Computed values

r2SCAN predicts that BaNO3Cl (101) (space group Pnma, no. 62) (terminated by 3 O over Ba, from the bulk band edges) has a VBM depth below vacuum of 6.89 eV.
r2SCAN with HSE06 band edges gives Zn on the Cd site in Zn4CdS5 (space group P3m1, no. 156) (1a (0, 0, 0), allowed μi giving the lowest defect ΔHf) (remark: Its formation energy is below zero at every Fermi level, so either the crystal takes up this defect in bulk, or a competing phase that would limit it isn't listed) an E_f(q = +1, EF = E_VBM) of 0.01 eV and an E_f(q = 0, EF = E_VBM) of -0.25 eV.
HSE06 gives Si on Ga's site next to Zn on Ga's site in zinc-blende GaP (space group F-43m) an association energy for EF at the VBM (> 0 is attractive) of 0.37 eV, an association energy for EF at midgap (> 0 is attractive) of 0.37 eV, an association energy for EF at the CBM (> 0 is attractive) of 0.37 eV and an association energy for neutral pair from neutral constituents (> 0 is attractive) of 2.61 eV.
r2SCAN with HSE06 band edges gives a Li-for-Zn substitution in PtZnBa3O6 (space group R-3c, no. 167) (at the defect's most favorable μ limit) a defect formation energy E^f for a mid-gap Fermi level of -1.13 eV.